Q: What does HSE06 give for Tl2LuSc5Te10 [C2/m, No. 12]?
A: The net magnetization is 0.00 μB/atom.

Task: estimate the r2SCAN result for Li2PdGa [F-43m].
Answer: ΔEf -0.54 eV atom⁻¹

Task: estimate the r2SCAN result for Ca6Sn2NH [Fm-3m, No. 225] (temperature: 600, phases: crystal).
Answer: volume of the crystal at 600 K from ab initio molecular dynamics 24.45 Å³ per atom

Task: estimate the r2SCAN+U result for Ho13Cr5Sb6O42 [C2/m, No. 12].
Answer: bulk modulus B0 190 GPa

Q: What does r2SCAN give for Au3Si4P4H [P63mc, No. 186]?
A: The elastic shear modulus is 30 GPa and the tensile modulus is 77 GPa.

Q: What does r2SCANh give for lead zirconate [R-3, No. 148]?
A: The ΔEf is -2.69 eV atom⁻¹.

Q: What does r2SCAN give for Co2P [P-6]?
A: The density is 7.77 g/cm³, the formation energy ΔEcp relative to the most competing phases is 59 meV atom⁻¹, the cohesive energy is 4.68 eV atom⁻¹ and the Fermi-level density of states is 0.16 per eV per atom.
Experimentally, Co2P (Pnma) has a density of 7.55 g/cm³ (theoretical density).

Q: What does TASK give for InO(NO3) [P-1, No. 2]?
A: The theoretical smallest vertical gap minus fundamental gap at the TASK level is 0.00 eV.

Q: What does r2SCAN with spin-orbit coupling give for Sn5Ge [Ccce, No. 68]?
A: The r2SCAN Rashba fraction of the CBM spin texture is 0.00 % and the valence-band-edge valley splitting calculated with r²SCAN is 0.000 meV.

Q: What does r2SCAN+DMFT at 600 K with a fixed double counting, paramagnetic, with an assumed rate for phonons give for Mg2Fe3GeSi2N8 [P-4, No. 81] (double counting: fixed, bands: r2scan, kelvin: 600) (remark: sensitive to the assumed scattering)?
A: The Seebeck coefficient S of the paramagnetic phase at T = 600 K from DMFT is 19 uV/K.

Q: What does r2SCAN give for ordered Cs1.5Na0.5HfO3 [Ima2, No. 46]?
A: The bulk modulus B0 is 37 GPa.

Task: estimate the r2SCAN+rVV10 result for zirconium silicon selenide [P4/nmm, No. 129].
Answer: net magnetization 0.00 μB/atom

Task: estimate the r2SCANh result for gallium selenide [I4/mcm, No. 140].
Answer: theoretical minimum direct band gap 0.69 eV, theoretical band gap with SOC 0.67 eV, density 5.18 g/cm³ and formation energy ΔEcp relative to the most competing phases 230 meV atom⁻¹
Measurements on GaSe (hexagonal) find a density of 5.03 g/cm³ (300 K). Measurements on GaSe (phase not stated) find a smallest direct gap of 2.02 eV (single crystal, 298 K) and a band gap of 2.05 eV (298 K).

Q: What does PBEsol give for La4NdRu4As2P2O6 [I4/mmm, No. 139]?
A: The ρ(300 K) is 31.8 micro-ohm cm.

Q: What does r2SCAN+rVV10 give for the (01-13) surface of Ca3Y3Bi2Se4 [P-3m1]?
A: The surface formation energy is 0.72 J m-2.

Q: What does r2SCAN give for RaPbSi [Pmn21]?
A: The elastic shear modulus is 13 GPa and the tensile modulus is 34 GPa.

Q: What does r2SCAN give for Rh7Ag2In8 [I4/mmm, No. 139]?
A: The volume is 16.9 Å³ per atom.

Task: estimate the r2SCAN+rVV10 result for the (010) surface of Li2BeSnTe4 [Pc, No. 7].
Answer: surface formation energy 0.32 J m-2

Task: estimate the r2SCAN+D4 result for Y2NBrF [P-3m1, No. 164].
Answer: density 5.35 g/cm³, formation energy ΔEcp relative to the most competing phases 51 meV atom⁻¹ and Fermi-level density of states 0.27 per eV per atom

Q: What does HSE06 with spin-orbit coupling where it matters, at 300 K give for silicon monotelluride [Cmc21, No. 36]?
A: The HSE06 hole DOS mass is 1.25 m0.

Q: What does Boltzmann equation in r2SCAN+U give for NbV3O8 [Cm, No. 8]?
A: The off-diagonal share of the phonon thermal conductivity at room temperature (Hubbard-corrected r2SCAN) is 6 % and the mean relative phonon linewidth at room temperature (r2SCAN+U) is 2.1 %.

Task: estimate the AMSET (on r2SCAN's bands) result for SrGe2O5 [Pnma, No. 62].
Answer: μn (photodiode) 30.9 cm2/V·s and hole mobility in the photodiode 0.3 cm2/V·s

Task: estimate the r2SCAN result for NdAg3As [P4/nmm, No. 129] (spin polarization neglected).
Answer: density 8.14 g/cm³ and Fermi-level density of states 0.244 per eV per atom

Task: estimate the r2SCAN+U result for CoFe2TcO6 [R3, No. 146].
Answer: elastic shear modulus 82 GPa and tensile modulus 218 GPa

Q: What does PBEsol give for MnCo7 [Fm-3m]?
A: The e-ph-limited resistivity at room temperature, minimised over current direction is 22.88 micro-ohm cm, the mean spin polarisation of the phonon-limited current is 37 %, the absolute value of the average spin polarisation of the phonon-limited current is 37 % and the largest phonon-limited transport spin polarisation along any direction is 37 %.

Task: estimate the HSE06 result for Ca4PbTe5 [R-3m].
Answer: theoretical bandgap 2.20 eV

Q: What does HSE06+D3 give for SmSbS3 [Pnma, No. 62]?
A: The density is 5.72 g/cm³ and the formation energy ΔEcp relative to the most competing phases is 66 meV atom⁻¹.

Task: estimate the r2SCAN result for Li5TaO5 [C2/m, No. 12].
Answer: elastic shear modulus 75 GPa and tensile modulus 184 GPa

Task: estimate the HSE06 result for double perovskite lanthanum magnesium titanate.
Answer: theoretical bandgap 4.94 eV

Q: What does r2SCAN+rVV10 give for cubic barium zirconate?
A: The density is 6.23 g/cm³, the formation energy ΔEcp relative to the most competing phases is -54 meV atom⁻¹ and the cohesive energy is 7.02 eV atom⁻¹.
Measurements on it find a density of 6.26 g/cm³ (cubic, theoretical (X-ray) density).

Q: What does r2SCAN+rVV10 give for the (112) surface of CsLiZn2Te3 [P42/mmc, No. 131]?
A: The valence band maximum below the vacuum level is 4.82 eV.

Task: estimate the r2SCAN+rVV10 result for AgAuAs2Te2 [P21, No. 4].
Answer: net magnetization 0.00 μB/atom